Calculated properties

With LAK on r2SCAN geometries, we obtain for an O atom (bonded to 1 In, 1 Ga and 1 Zn; 2.67 Å from the defect) at interstitial H (charge +1; as a hydroxyl; nearest metals In at 2.5 Å, Zn at 2.5 Å, In at 2.6 Å, In at 2.8 Å and In at 3.0 Å) in amorphous mixed oxide of indium, gallium and zinc in the atomic proportions 4:1:1 (remark: such values missed their lab check; a learned potential made the glass) a ¹⁷O quadrupole coupling C_Q (eQV_zz/h) of 4.33 MHz.